DFT results

trifluoroacetylacetone (enol) adsorbed on α-cristobalite SiO2(101) with 2.4 OSiMe3 and 2.4 OH per nm², coverage 0.61 × 10¹⁴ cm⁻², molecular state; RPBE-D3//r²SCAN+rVV10 (remark: not checked against measurements; distant slab atoms move, so it may depend on the cell's size; one of several forms of this termination; at best metastable, as a reacted form is lower in r2SCAN+rVV10); electronic adsorption energy ΔE_ads, exothermic negative -0.59 eV
gas-phase reaction CrO2(NEtMe)2 → CrO2(NEtMe) + NEtMe; a collision-limit estimate on r²SCAN-D4//PBE0-D3(BJ) (remark: not checked against measurements); log₁₀ of the upper-bound high-pressure-limit rate coefficient in s⁻¹ at 200 °C -6.8; log₁₀ of the upper-bound high-pressure-limit rate coefficient in s⁻¹ at 300 °C -2.1; log₁₀ of the upper-bound high-pressure-limit rate coefficient in s⁻¹ at 400 °C 1.3
Si₀.₅Ge₀.₅(100)(2×1) with one Cl per dimer atom, after Cl-to-F exchange of 4.9 Cl/nm², removal of one surface atom as SiF4(g), cell area 1.23 nm²; r²SCAN+rVV10 (remark: not checked against measurements; a rebuilt layer, which a real surface needn't reach; an upper bound; one random arrangement of the alloy); E_removal (easiest site found, any ligands from the surface) 1.68 eV
CH₃CH₂CH₂* ⟶ CH₃CH₂CH* + H* at the Ni-terminated (100) facet of δ-phase Ni₂Si (lattice constants b < a < c); harmonic transition-state theory on r²SCAN+rVV10//rev-vdW-DF2 (remark: the same calculation in rev-vdW-DF2 missed its lab check on barriers); lg(k_fwd/s⁻¹) at 200 °C 7.2; lg(k_fwd/s⁻¹) at 300 °C 8.2; lg(k_fwd/s⁻¹) at 400 °C 9.0; 300 °C reverse rate constant per site at unit coverages, log10(k/s⁻¹) 10.4
4H-carborundum (P6₃mc), Cu atom occupying a Si lattice site, at a hexagonal (h) Si lattice site, total spin moment 2 μB in the +1 charge state and 3 μB in the 0 charge state; r2SCAN meta-GGA (remark: the spin is unsure; one charge would lose its carrier to a band; such values missed their lab check); Franck–Condon relaxation energy in charge state +1 after a vertical transition from charge state 0 0.13 eV; Huang–Rhys S of the final charge state +1 after a vertical transition at the geometry of charge state 0 1.5; effective vibrational energy ħΩ of the charge +1 state along the +1/0 configuration coordinate 51 meV; Franck–Condon relaxation energy in charge state 0 after a vertical transition from charge state +1 0.15 eV; Huang–Rhys S of the final charge state 0 after a vertical transition at the geometry of charge state +1 1.7; effective vibrational energy ħΩ of the charge 0 state along the +1/0 configuration coordinate 59 meV
interstitial O in amorphous In-Zn-O with an In/Zn atomic ratio of 2/1, site that forms a peroxide in charge state 0, with one O bonded to Zn at 2.08 Å and In at 2.18 and 2.44 Å and the other to In at 2.26 and 2.27 Å, E_F at the CBM, referenced to ½O₂; HSE06 (relaxed in HSE06) (remark: a learned potential made the glass; not checked against measurements, and a related check on crystals missed; one site in one model; includes a lasting rearrangement of the glass); energy of formation for charge state -1 0.75 eV; energy of formation for charge state -2 -0.47 eV
6-cation-layer brookite TiO₂(210) slab in vacuum, bare slab, Miller indices for a 9.2 × 5.4 × 5.1 Å cell; one-shot HSE06 on r²SCAN+rVV10 orbitals and geometries (remark: not checked against measurements; one-shot gaps come out too wide in this compound; the k-mesh can miss a band edge); bulk-referenced electron affinity (average of the two surfaces) 3.99 eV
gaseous Co(iPr-amd), name: (N,N'-diisopropylacetamidinato)cobalt; binary-encounter-Bethe (BEB) theory on Hartree-Fock orbitals with an ωB97M-V threshold (remark: not checked against measurements; Hartree-Fock's electronic state may differ from DFT's); total electron impact ionisation cross-section at 8 eV 0.677 Å²; total electron impact ionisation cross-section at 10 eV 1.47 Å²; total electron impact ionisation cross-section at 12 eV 2.26 Å²; total electron impact ionisation cross-section at 15 eV 4.28 Å²; total electron impact ionisation cross-section at 20 eV 9.51 Å²; total electron impact ionisation cross-section at 30 eV 17.6 Å²
Zr-Al compound Zr₄Al₃ (P6/mmm), Zr self-interstitial; RPBE (remark: the same calculation in r2SCAN missed its lab check on diffusion in compounds; its lowest form is Zr on Al's site plus Al interstitial; a lower path may exist); migration barrier perpendicular to the c axis 0.47 eV; activation energy for diffusion in the basal plane (formation + migration), stoichiometric crystal at 300 °C 5.03 eV; E_m (⊥ c) from the lowest metastable minimum on the path 0.13 eV; activation energy for migration along [001] 0.81 eV; c-axis diffusion activation energy Q, E_f + E_m, stoichiometric composition at 300 °C 5.36 eV; activation energy for c-axis migration, measured from the lowest-lying metastable configuration on the path 0.68 eV
bare (110) face of tungsten, reaction Ru(tmm)(CO)3 → Ru(tmm)(CO)2* + CO* (Ru(tmm)(CO)3 = tricarbonyl(trimethylenemethane)ruthenium) at a full inhibitor layer of butanal (bound by butanal → C4H7O* + ½ H2; 4.0 per nm²), 1.48 nm² slab cell, gas phase at 10 Pa; transition-state theory on r²SCAN+rVV10 (remark: not checked against measurements; the inhibitors move aside, over an unknown barrier; with estimated vibrations); Arrhenius activation energy at 250 °C, relative to the adsorbed state 0.96 eV; base-10 logarithm of the Arrhenius A factor for reaction from the adsorbed precursor state in s⁻¹ at 250 °C 10.4; log10 of the rate constant from the adsorbed state in s⁻¹ at 250 °C 1.2; log10 of the backward rate constant (s⁻¹) at 250 °C 3.5; log10 of the gross forward rate per site in s⁻¹ at 250 °C, not corrected for the reverse reaction -9.1
In₂O₃ with an amorphous structure, In atom (with a share of the trapped electrons; neighbours O at 2.18, 2.22, 2.24, 2.32 and 2.36 Å; nearest metal In at 2.90 Å; 6.36 Å from the defect) at interstitial H (charge -1; as a hydroxyl; nearest metals In at 2.7 Å, In at 2.9 Å, In at 2.9 Å, In at 3.0 Å and In at 3.2 Å); r2SCAN meta-GGA (remark: such values missed their lab check, which had only other elements; a learned potential made the glass; the structure isn't a minimum in HSE06; it may ionize in a larger cell; metals trap two of the electrons, and in HSE06 such forms are almost never as stable as charge +1; includes a lasting rearrangement of the glass; the sign means little, as η is near 1); indium-115 quadrupolar coupling C_Q -114 MHz; asymmetry η_Q of the quadrupole coupling tensor 0.74
GaN(101̄0) with every surface Ga capped by one NH₂ and every surface N by one H, reaction N-GaMe2* + NH2 → N-GaMe(CH2)* + NH3 (hydrogen abstraction by a radical; following N-H* + GaMe3 → N-GaMe2* + CH4; the grafted Ga is bonded to one N and one NH2 of the surface), simulation cell of area 0.99 nm²; RPBE//r²SCAN+rVV10 (remark: not checked against measurements); activation energy E_a measured from the adsorbed state 0.18 eV; energy of the transition state with respect to the infinitely separated reactants 0.16 eV; ΔE‡_rev (adsorbed products → TS) 0.61 eV; overall activation energy (maximum energy increase from any state to any later state, including desorption) 0.18 eV
gaseous Pt(CO)2(PH3), name: dicarbonyl(phosphine)platinum; r²SCAN-D4//ωB97X-D3(BJ) (remark: not checked against measurements); VIE 8.47 eV; IP_ad 7.78 eV; vertical electron affinity EA_v 0.75 eV; EA_ad 1.02 eV; anion vertical detachment energy 1.04 eV
dangling bond of Si3≡Si• type near the Si(001)/SiO₂ interface, 0.7 Å into the Si from interface 2, total charge +1, reaction: Si-H + H on an anion → bare Si + H2; r2SCAN meta-GGA (remark: one path at one site in one model; the reactants have a lower arrangement; the same calculation in HSE06 missed its lab check); forward barrier height 0.27 eV; ΔE = E_final − E_initial -0.11 eV
[Nb(O₂)₂(OH)(H₂O)₃] in aqueous solution, distorted dodecahedral, singlet, ligand bound by 4 O; ligand, in any protonation state: peroxide; B3LYP-D4/C-PCM with no outer waters; O–H bond length for the most positively charged H 0.973 Å; vibrational zero-point energy 259.6 kJ mol⁻¹; CN of Nb 8
IGZO (R3m), Au atom occupying a Zn lattice site; DD-RSH-CAM (remark: this method missed its lab check on levels); 0–0 transition energy for hole capture starting from charge state 0 2.79 eV; Franck-Condon shift d_FC for capture of a hole by a center of charge 0 1.37 eV; avg. phonon energy (h⁺ capture at q = 0) 52 meV; lower limit of the Huang-Rhys parameter for hole capture at q = 0 26.5; ΔE_b (classical, nonradiative hole capture, q = 0) 0.37 eV; PL band maximum ħω_max for radiative capture of a VBM hole in charge state 0 1.42 eV
Zr-Cu-Ag compound ZrCu₄Ag (F4̄3m); r²SCAN + Boltzmann transport with electron-phonon scattering (remark: this method missed its lab check); ρ_ph(295 K) 31.2 μΩ·cm; carrier mean free path of the electrons at 295 K, as the ρλ product over the electron-phonon resistivity 3.72 nm
amorphous In-Zn oxide (In:Zn = 1:1), Zn atom (bonded to 4 O; 3.72 Å from the defect) at interstitial H (charge -1; as a hydroxyl; nearest metals In at 2.7 Å, In at 2.7 Å, In at 2.9 Å, In at 3.1 Å and Zn at 3.1 Å); HSE06 on r²SCAN geometries (remark: such values missed their lab check; a learned potential made the glass; it may ionize in a larger cell; metals trap two of the electrons, and in HSE06 such forms are almost never as stable as charge +1; includes a lasting rearrangement of the glass); C_Q(⁶⁷Zn) 19.5 MHz
bare β-Si3N4(0001), C atom (in C3H8Si; bonded to 3 H and Si; one of 2 alike) of reacted SiMe3Cl (split into C3H8Si (on N and Si), H (on N) and Cl (on Si)), coverage 0.67 per nm²; r²SCAN ΔSCF on r²SCAN+rVV10 geometries (remark: not checked against measurements; the surface is metastable, as it has a lower form; other products may be lower); C 1s CLS (ref.: C bonded to 3 H and 1 Si in gas-phase TMSCl) -0.75 eV; initial-state part of the C 1s shift (relative to C bonded to 3 H and Si in gaseous SiMe3Cl) 0.36 eV; final-state (screening) part of the C 1s shift (relative to C bonded to 3 H and Si in gaseous SiMe3Cl) -1.11 eV
reaction CH₃C(CH)CHC(CH₃)CH₂O* + O* → CH₃C(C)CHC(CH₃)CH₂O* + OH* on the Ru(0001) surface; rev-vdW-DF2 (remark: this method missed its lab check); E_act vs. separately adsorbed reactants 1.43 eV
cubic calcium difluoride, Sc atom occupying a Ca lattice site, Δμ_i = 0 for all elements, relative to the elemental phases; HSE06 hybrid DFT (remark: a hybrid suits this metal reservoir poorly; not checked against measurements); E_form (E_F at midgap) -1.04 eV; lowest-formation-energy charge state at midgap 1 e; E_form at the VBM (q = +1) -5.76 eV; E_form at the VBM (q = 0) 1.83 eV; E_form at the VBM (q = -2) 20.60 eV
N_2O≡Si dangling bond near the Si(001)/Si₂N₂O interface, 3.5 Å into the a-Si₂N₂O from interface 1; HSE06 hybrid DFT (remark: one site in one model); total spin magnetization in charge state -1 0.00 μB; shortest bond length of the Si atom, to O, charge state -1 1.71 Å; intrinsic atomic orbital charge, Si atom, q = -1 0.66 e
In-Ga-Zn oxide (amorphous, 2:1:1 metal atomic ratio), O atom (bonded to 2 In and 1 Zn; 3.95 Å from the defect) at an O vacancy holding one H (charge -1; as H on metal; the missing O was bonded to 1 In, 1 Ga and 1 Zn; nearest metals In at 2.2 Å, In at 2.6 Å, Ga at 3.3 Å, Zn at 3.6 Å and Ga at 3.8 Å); HSE06 on r²SCAN geometries (remark: such values missed their lab check; a learned potential made the glass; it may ionize in a larger cell; metals trap two of the electrons, and in HSE06 such forms are almost never as stable as charge +1; includes a lasting rearrangement of the glass); ¹⁷O quadrupole coupling C_Q (eQV_zz/h) 5.17 MHz
5-layer stack of MoS2 in AbA BcB CaC BcB CaC stacking, bottom-up stacking notation, uppercase anions; HSE06 on r²SCAN+rVV10 geometries (remark: not checked against measurements); valence-band maximum (VBM) at Γ vs. vacuum above the slab -5.780 eV; contribution of layer 1 from the bottom to the valence band maximum 4 %; contribution of layer 2 from the bottom to the valence band maximum 22 %; contribution of layer 3 from the bottom to the valence band maximum 41 %; contribution of layer 4 from the bottom to the valence band maximum 27 %; contribution of layer 5 from the bottom to the valence band maximum 6 %
second transition state in the aqueous cleavage of the Si-N bond of Si(OH)3-NH2 (a cluster model of silicon nitride) by HF with acetic acid, 3 further explicit waters, etchant at 1 mol/L, its parts already together, associative path; at this point: Si-N breaks; B3LYP-D4/C-PCM; interatomic distance r(Si-N) for the bond to the departing group 2.791 Å; unsigned wavenumber of the imaginary mode 91 cm⁻¹
Pd5HgP (P4/mmm), r2SCAN structure; LAK + Boltzmann transport with a constant relaxation time (remark: the same calculation in r2SCAN missed its lab check on Hall coefficients for a constant mean free path; the mean Hall coefficient's sign depends on the scattering that is assumed); initial slope dρ_H/dB of the ordinary Hall resistivity for B ∥ a at 295 K (negative if electron-like) 0.460 ×10⁻¹⁰ m³/C; ordinary Hall coefficient R_0 in the low-field limit (T = 295 K, H ∥ c, negative for electrons) -0.910 ×10⁻¹⁰ m³/C; ordinary Hall coefficient R_0 in the weak-field limit at 295 K, averaged over directions (negative for electron-like carriers) 0.003 ×10⁻¹⁰ m³/C
substitutional W on one Si site 2.7 Å below the Si-terminated IrSi(011) surface, lattice parameters b < a < c; r²SCAN+rVV10 on rescaled rev-vdW-DF2 geometries (remark: the same calculation in rev-vdW-DF2 missed its lab check on pure metals; a whole plane shifted sideways, so it may depend on the slab's size; reference state: a whole plane shifted sideways, so it may depend on the slab's size); segregation energy E_seg with respect to the same type of site at a depth of 4.5 Å (negative if this site is favoured) -0.21 eV
the reaction C2H5* → C2H4* + H* on Co/Si-terminated CoSi(100); harmonic transition-state theory on optB88-vdW//rev-vdW-DF2 (remark: the same calculation in rev-vdW-DF2 missed its lab check on barriers); lg(k_fwd/s⁻¹) at 200 °C 6.0; lg(k_fwd/s⁻¹) at 300 °C 7.3; lg(k_fwd/s⁻¹) at 400 °C 8.1; 300 °C reverse rate constant per site at unit coverages, log10(k/s⁻¹) 7.2
gaseous SnMe(vinyl)⁺, doublet, cation of: methyl(vinyl)tin; ωB97X-D3(BJ); ZPE 2.104 eV
neutral Ar atom interacting with a neutral I atom in vacuum, lowest electronic state found, relative to the separated-atom limit; scalar-relativistic ωB97M-V (remark: not checked against measurements); interatomic potential at 3.25 Å 0.011 eV; interatomic potential at 3.5 Å -0.020 eV
silicon (100) surface in the 2×1 reconstruction with one hydrogen atom bonded to each dimer atom, O atom (in CO; bonded to C) of reacted CO (inserted into a surface Si-Si bond), surface concentration Γ = 0.85 nm⁻²; r²SCAN on r²SCAN+rVV10 geometries (remark: other products may be lower; less sure, as electrons probably drifted into a level that the hole pulls down); Bader charge on core-ionised O, counting the hole's positive charge -0.68 e; Bader electron gain ΔN of the adsorbate in response to core ionization (overestimates the transferred charge) 0.74
the gas-phase dissociation ZnMe(Me-amd) → Zn(Me-amd) + CH3, Me-amd: N,N'-dimethylacetamidinato; ωB97M-V//ωB97X-D3(BJ) (remark: not checked against measurements); ΔE_diss(0 K) 3.19 eV